C1 Ge2 Mo1 W1 Y2 [Cm, no. 8] | DFT-PBEsol | mean atomic volume 17.7 Å³ per atom
SrCa4MgSe6 [C2/m] | DFT-PBEsol | mean atomic volume 25.3 Å³ per atom
C1 Se2 [Pnma, no. 62] | vdW-DF-cx | mean atomic volume 30.9 Å³ per atom
Nb1 V5 W4 [P4/mmm, no. 123] | DFT-HSE06 | mean atomic volume 14.5 Å³ per atom